{"formula": "tetragonal PrFe2Si2", "sg": "I4/mmm, tetragonal", "case": "(101) facet, 3.6 Å thick", "xc": "MS0", "net magnetic moment [μB/atom]": 0.26}
{"formula": "triclinic BaZnP2O7", "sg": "P-1, triclinic", "case": "Ga_Zn defect, 1/4 substitution", "xc": "HSE", "computed widest gap near the Fermi level [eV]": 3.463, "computed gap between filled and empty levels [eV]": 1.903, "net spin moment of the cell [μB]": 1, "largest spin moment on one atom [μB]": 0.258}
{"formula": "orthorhombic La3ZnO", "sg": "Imma, orthorhombic", "case": "neutral V_O defect, 30-site supercell, all Δμ = 0 relative to the elemental phases", "xc": "r2SCAN+rVV10", "formation energy [eV]": 7.09}
{"formula": "orthorhombic ZrPd2Cu", "sg": "Pmmn, orthorhombic", "case": "Ta_Zr defect, 1/8 substitution", "xc": "r²SCAN", "substitution energy [eV]": 1.17}